{"formula": "Al4PAs2Sb", "sg": "R3m", "case": "Si substituting for Sb, 1 in 4", "xc": "mBJ", "remark": "doubtful: the moment doesn't fit the electron count, so bands are partly filled on this k-mesh", "calculated largest energy gap near the Fermi level [eV]": 0.776, "calculated ε(lowest unoccupied) − ε(highest occupied) [eV]": 0.000}
{"formula": "Ta2Nb3N5", "sg": "C2", "case": "(100) surface, 5.2 Å film", "xc": "PBE", "average nearest-neighbor distance [Å]": 2.077, "extent of the slab's atomic coordinates along the surface normal [Å]": 4.121, "smallest interatomic separation [Å]": 1.984}
{"formula": "W2SSe3", "sg": "Pmc21, No. 26", "case": "atomically thin sheet, layer count 2", "xc": "HSE06@PBE", "calculated electronic band gap [eV]": 1.73}
{"formula": "CaC2-II", "sg": "C2/c", "case": "(010) surface, 8.2 Å film", "xc": "PBE", "electron affinity (EA) [eV]": 3.20}
{"formula": "Ti2Mo5(100) surface", "sg": "C2/m, No. 12", "case": "d_slab = 9.8 Å", "xc": "LDA", "vacuum work function [eV]": 4.01}
{"formula": "Ga3Al3AsP5", "sg": "Cm", "xc": "PBEsol", "remark": "doubtful", "average electron effective mass [m_0]": 0.35}
{"formula": "Mo2SSe3", "sg": "P-3m1, No. 164", "xc": "HSE06@PBE", "calculated largest energy gap near the Fermi level [eV]": 0.935, "calculated ε(lowest unoccupied) − ε(highest occupied) [eV]": 0.935}
{"formula": "Ge3Si2C", "sg": "P3m1, No. 156", "case": "neutral C-on-Si antisite defect (site 1 of 2), 24-atom supercell, referenced to the pure elements", "xc": "LDA", "formation enthalpy [eV]": 1.14}
{"formula": "HfPtS2Se2", "sg": "Pm, No. 6", "case": "neutral Pt-on-Hf antisite defect, 24-site supercell", "xc": "PBE+D3(BJ)", "calculated largest energy gap near the Fermi level [eV]": 0.462, "calculated ε(lowest unoccupied) − ε(highest occupied) [eV]": 0.462}
{"formula": "monoclinic cobalt monogermanide", "sg": "C2/m, No. 12", "xc": "LDA", "ΔEf [eV atom⁻¹]": -0.33}
{"formula": "Sn2SiGe3(11-20) surface", "sg": "P3m1, No. 156", "case": "H-terminated 8.4 Å slab", "xc": "PBEsol", "calculated smallest direct gap [eV]": 1.103}
{"formula": "PdSeS", "sg": "Pca21, No. 29", "xc": "PBEsol", "remark": "doubtful", "arithmetic mean of the Voigt and Reuss shear moduli [GPa]": 24.73, "Young's modulus (Voigt–Reuss–Hill average) [GPa]": 63.01, "isotropic Poisson ratio (VRH)": 0.274, "polycrystalline longitudinal sound velocity [km s⁻¹]": 3.606, "transverse acoustic velocity vT in polycrystalline form [km s⁻¹]": 2.012, "Debye temperature from elastic constants [K]": 246.9}